Simulation summary

With HSE06-D3//r2SCAN+rVV10, we obtain for MoF₆ on free-standing monolayer MoS₂ with 1/16 of the top-layer S atoms removed (non-dissociative adsorption, θ = 0.72 nm⁻²) (remark: not checked against measurements; the gap nearly closes, so it's sensitive to the cell and method) a ΔE_ads (negative means binding) of -0.50 eV.
Calculations on interstitial Ta in 4H-CSi (4H polytype, charge +3, atom: Ta with 6 C at 1.93 to 2.64 Å and 5 Si at 2.27 to 2.50 Å, part of the defect) with r2SCAN ΔSCF (remark: such values missed their lab check, which had only other elements; the frozen core may make Ta's shifts 10 to 20% too large) yield a Ta 4f core-level shift with respect to Ta_Si in the +1 charge state of -0.43 eV, an initial-state contribution to the Ta 4f core-level shift relative to substitutional Ta on the Si site in charge state +1 of -0.30 eV and a final-state contribution to the Ta 4f core-level shift relative to Ta on the Si site in charge state +1 of -0.13 eV.
Calculations on a Zn atom (neighbours O at 1.89, 1.90, 1.95 and 2.27 Å; nearest metal Zn at 2.97 Å; 2.9 Å from the defect) at interstitial H (charge +1; as a hydroxyl; nearest metals Ga at 2.4 Å, Zn at 2.5 Å, Zn at 2.6 Å, In at 2.9 Å and Zn at 2.9 Å) in amorphous InGaZnO4 (cooled at 270 K/ps) with r2SCAN ΔSCF (remark: not checked against measurements; a learned potential made the glass; includes a lasting rearrangement of the glass; without the cell's charged background, about 0.2 eV higher per unit of positive charge) yield a Zn 2p binding energy relative to the average for zinc in the defect-free film of 0.20 eV.
Calculations on an isolated pair of neutral Si and Cd atoms (lowest electronic state found, relative to the separate atoms) with scalar-relativistic Hartree-Fock (remark: not checked against measurements) yield an interaction potential at an internuclear distance of 0.5 Å of 1257.2 eV, an interaction potential at an internuclear distance of 0.6 Å of 726.7 eV, an interaction potential at an internuclear distance of 0.7 Å of 449.8 eV, an interaction potential at an internuclear distance of 0.8 Å of 285.1 eV, an interaction potential at an internuclear distance of 0.9 Å of 175.3 eV and an interaction potential at an internuclear distance of 1 Å of 109.2 eV.
With HSE06 on r2SCAN+rVV10 geometries, we obtain for layered hexagonal (held flat) Al0.75Sc0.25N with P on 8.33% of the anion sites (relaxed lattice parameters and positions (zero stress), one Al₃₆Sc₁₂P₄N₄₄ SQS, no configurational averaging) (remark: not checked against measurements) an E_VBM − E_VBM(wurtzite), aligned at the anions of 0.78 eV and an E_CBM − E_CBM(wurtzite), aligned at the anions of 0.06 eV.
Calculations on dysprosium-doped ZrO₂ in the polar Pca2_1 phase, Dy on 6.25% of cation sites with compensating V_O on 1.56% of O sites (relaxed lattice parameters and positions (zero stress), one Zr₃₀Dy₂O₆₃ SQS, no configurational averaging) with r2SCAN+rVV10 yield an average volume per cation of 34.28 Å^3 and a d_polar, anion average, referenced to fluorite sites of 0.270 angstrom.
Calculations on the reaction Ga-O + H2O → Ga-OH + H-O of one molecule with one Ga-O bond in a-Ga₂O₃ (one bond selected for low E_product, r = 1.79 Å, θ(Ga–O–Ga) = 103°, nearest neighbors of attacked Ga: 4 O, of leaving O: 2 Ga) with PBE0-D3(BJ) on r2SCAN+rVV10 geometries (remark: barely checked against measurements; a learned potential made the glass; other bonds change too; probably about 0.2 eV too low, to judge by coupled cluster on molecules; the search is unsure in glasses with a metal; includes the molecule's move from another atom, where it may react more easily; the attacked bond doesn't fully break) yield an energy barrier relative to the most stable pre-reaction complex at the bond of 0.69 eV.
With ωB97M-V/SMD//B3LYP-D4, we obtain for the fifth transition state in the aqueous cleavage of the Si-N bond of Si(NHSiH3)2(NH2)-NH2 (a cluster model of silicon nitride) by water (helped by H2PO4⁻) (3 further explicit waters, etchant at 1 mol/L, associative path; at this point: Si-O breaks) a Wiberg index of the scissile Si–N bond to the leaving group of 0.44, a q_IAO(central Si) of 1.74 e and a partial charge on the leaving nitrogen from intrinsic atomic orbital analysis of -0.77 e.
Calculations on Al₂Pt₃Sr [P6/mmm] with LAK (remark: not checked against measurements; the lattice has imaginary phonons at 295 K in one or more functionals) yield a total Fermi surface area, summed over both spins of 20.0 Å⁻², an average Fermi velocity of 10.6 ×10⁵ m/s and a N(EF) of 0.242 states/(eV atom).
With r2SCAN+rVV10, we obtain for the reaction N-H* + SiPh(OMe)3 → N-SiPh(OMe)2* + MeOH (SiPh(OMe)3 = trimethoxy(phenyl)silane) on amorphous Si₃N₄ with 4.3×10¹⁴ cm⁻² NH₂ and 4.3×10¹⁴ cm⁻² NH (in-plane cell area 1.16 nm²) (remark: one patch of a glass that a learned potential made; the slab has a lower form) a Bader net atomic charge of the reacting N at the saddle point of -2.24 e, a Bader net atomic charge of the reacting H at the saddle point of 0.55 e, a Bader net atomic charge of the reacting Si at the saddle point of 3.20 e and a Bader net atomic charge of the reacting O at the saddle point of -1.27 e.
With RPBE//rev-vdW-DF2, we obtain for the dissociation of adsorbed CCHCHCHCO into adsorbed CCHCHCHC and O on O-precovered Rh(111) (7.9 O atoms per nm²) (slab cell with a surface area of 1.01 nm²) (remark: not checked against measurements; the layer rearranges into a higher form than its reference, and a lower one may exist; the search may have missed a lower arrangement of the layer) a ΔEr (each adsorbed species calculated separately) of 0.63 eV.
Calculations on a Cl atom (bonded to Mo) of intact adsorbed MoO2Cl2 on bare Ge(100), with buckled dimers (p(2×2)) (coverage 0.78 per nm²) with r2SCAN ΔSCF on r2SCAN+rVV10 geometries (remark: not checked against measurements) yield a ΔBE_initial(Cl 2p3/2) vs. Cl bonded to Mo in MoO₂Cl₂(g) of -1.09 eV.
With DFT (r2SCAN), we obtain for an In atom (with a share of the trapped electrons; neighbours O at 2.13, 2.18, 2.19 and 2.32 Å; nearest metal In at 2.72 Å; 3.2 Å from the defect) at interstitial H (charge -1; as a hydroxyl; nearest metals Zn at 2.4 Å, Ga at 2.5 Å, Zn at 3.0 Å, In at 3.2 Å and Ga at 3.3 Å) in amorphous In-Ga-Zn oxide (In:Ga:Zn = 4:2:3) (remark: a learned potential made the glass; it may ionize in a larger cell; metals trap two of the electrons, and in HSE06 such forms are almost never as stable as charge +1; includes a lasting rearrangement of the glass) a number of s electrons gained within the atom's sphere on introducing the defect of 0.17.
Calculations on the gas-phase ion-pair formation e⁻ + CHFBrI → CFBrI⁺ + H⁻ + e⁻ with CCSD(T)//ωB97X-D3(BJ) (remark: not checked against measurements) yield a thermochemical threshold at 0 K of 11.15 eV.
Calculations on a freestanding (011)-oriented monoclinic HfO₂ (P21/c) thin film with a thickness of 8 cation layers (uncapped, biaxial strain: +1.5%) with r2SCAN on r2SCAN+rVV10 geometries (remark: not checked against measurements) yield a surface energy per unit area (mean of both faces, relative to the equally strained crystal) of 1.69 J/m^2, an energy relative to the unstrained bulk monoclinic (P21/c) phase of 514.3 meV per cation, an E_bulk(parent crystal, same strain) − E_bulk(monoclinic P21/c, unstrained) of 8.8 meV per cation and an unsigned vacuum potential jump ΔV_vac between opposite faces of 0.00 eV.
With optB88-vdW//rev-vdW-DF2, we obtain for acac* + O* → CH₃C(O)CHC(CH₂)O* + OH* on the Mo(321) surface (acac: acetylacetonate) (remark: the same calculation in rev-vdW-DF2 missed its lab check) a ΔE‡ from the separately adsorbed reactants of 1.14 eV.
Calculations on Pt substituting for Ga in wurtzite GaN [P6₃mc] (energetically preferred configuration in each charge state) with DFT (r2SCAN) (remark: not checked against measurements) yield a relaxation volume of the defect with charge 0 of 6.2 Å^3, a formation energy sensitivity to equibiaxial tensile strain in the (001) plane for the defect with charge 0, ∂E_form/∂ε of -102 meV/% and a strain derivative of the defect formation energy under uniaxial tension along [100], charge state 0 of -35 meV/%.
With harmonic transition-state theory on RPBE//rev-vdW-DF2, we obtain for the reaction Al(Cp)* → Al* + (Cp)* on Al-terminated γ-TiAl(110) (remark: may include the slab's own magnetism) a log10 of the forward rate constant in s⁻¹ at 200 °C of 0.8, a log10 of the forward rate constant in s⁻¹ at 300 °C of 2.9, a log10 of the forward rate constant in s⁻¹ at 400 °C of 4.4, a log10 of the reverse rate constant in s⁻¹ at 300 °C, per site at unit coverages of 11.3 and a log₁₀ of the surface reaction probability per collision from the gas phase at 300 °C of -1.6.
With HSE06 ΔSCF on r2SCAN+rVV10 geometries, we obtain for a C atom (in C4H8O; bonded to 2 H and 2 C; C-C 1.51 to 1.52 Å) of reacted butanal (inserted into a surface Si-O bond) on amorphous SiO₂ with 4.1 OH groups/nm² (coverage 0.69 × 10¹⁴ cm⁻²) (remark: not checked against measurements; one small patch, and a learned potential made the glass; the surface is metastable, as it has a lower form; other products may be lower) a core-level C 1s binding-energy shift (relative to C bonded to 2 H and 2 C in gaseous butanal, 1.50 and 1.52 Å from its heavy neighbours) of -0.66 eV.
With rev-vdW-DF2, we obtain for COH on Ir(211) (remark: this method missed its lab check) a formation energy relative to CH₄(g), H₂O(g) and H₂(g) of 0.67 eV.
Calculations on the gas-phase reaction ZnH(OiPr) → ZnH + OiPr with a collision-limit estimate on CCSD(T)//PBE0-D3(BJ) (remark: not checked against measurements) yield a log10 of the upper limit to the high-pressure-limit rate constant (s⁻¹) at 200 °C of -25.7, a log10 of the upper limit to the high-pressure-limit rate constant (s⁻¹) at 300 °C of -18.1 and a log10 of the upper limit to the high-pressure-limit rate constant (s⁻¹) at 400 °C of -12.7.
With scalar-relativistic LDA, we obtain for the Tc + Ir system (two neutral atoms in free space) (lowest-energy state found, zero impact parameter, as a function of c.m. collision energy) (remark: not checked against measurements) a distance of closest approach at 300 eV of 0.951 angstrom, a distance of closest approach at 1000 eV of 0.725 angstrom and a distance of closest approach at 3000 eV of 0.532 angstrom.
Calculations on ion-pair production in the gas phase (e + WCl₂Br₃ → WCl₂Br₂⁺ + Br⁻ + e) with r2SCAN-D4//ωB97X-D3(BJ) (remark: not checked against measurements) yield a thermochemical threshold at 0 K of 6.71 eV.
Calculations on an adlayer of NiCp on Ni-terminated δ-Ni2Si(100) (axes b < a < c) (slab cell with a surface area of 1.05 nm²) with rev-vdW-DF2 (remark: lies above a mixture of thinner and denser layers in rev-vdW-DF2) yield a work function at an adsorbate density of 2.9 nm⁻² of 4.08 eV and a Δq_Bader per adsorbate (mean, negative for electron gain) at 2.9 nm⁻² of -0.33 e.